{"formula": "clean Cu(100)", "case": "ordered monolayer of the alcohol C18H38O (R-OH → RO* + ½ H2, R = octadecyl), 2-molecule cell, 5.26 molecules/nm²", "xc": "rev-vdW-DF2", "remark": "this kind of calculation missed its lab check", "ML thickness (top atom of uncoated substrate to top atom of film, leaving out H) [Å]": 21.6}
{"formula": "bare rutile TiO₂(110)", "case": "ordered monolayer of the phosphonic acid C4H11O3P (R-PO(OH)2 → RPO3H* + H*, R = butyl, H* on a surface anion), 1-molecule cell, 2.61 molecules/nm²", "xc": "rev-vdW-DF2", "remark": "this kind of calculation missed its lab check; sensitive to the slab's thickness", "ML thickness (top atom of uncoated substrate to top atom of film, leaving out H) [Å]": 3.2}
{"formula": "bare TiN(100)", "case": "ordered monolayer of C6H6O (R-OH → RO* + ½ H2, R = phenyl), 4.48 molecules per nm², 2 per cell", "xc": "rev-vdW-DF2", "remark": "this kind of calculation missed its lab check", "ML thickness (top atom of uncoated substrate to top atom of film, leaving out H) [Å]": 5.6}
{"formula": "bare monoclinic ZrO2(001)", "case": "ordered monolayer of the carboxylic acid C5H10O2 (R-COOH → RCOO* + H*, R = butyl, H* on a surface anion), 3.73 molecules per nm², 1 per cell", "xc": "rev-vdW-DF2", "remark": "this kind of calculation missed its lab check; includes a rearrangement of the surface", "ML thickness (top atom of uncoated substrate to top atom of film, leaving out H) [Å]": 4.3}
{"formula": "clean Ir(111)", "case": "ordered monolayer of the carboxylic acid C13H23F3O2 (R-COOH → RCOO* + ½ H2, R = 12,12,12-trifluorododecyl), 1-molecule cell, 3.14 molecules/nm²", "xc": "rev-vdW-DF2", "remark": "this kind of calculation missed its lab check", "ML thickness (top atom of uncoated substrate to top atom of film, leaving out H) [Å]": 13.2}
{"formula": "bare AlN(10-10)", "case": "ordered monolayer of the amine C8H19N (R-NH2 → RNH2*, R = octyl), 3.24 molecules per nm², 1 per cell", "xc": "rev-vdW-DF2", "remark": "this kind of calculation missed its lab check; protons moved, so the layer isn't quite the equation's product", "ML thickness (top atom of uncoated substrate to top atom of film, leaving out H) [Å]": 7.7}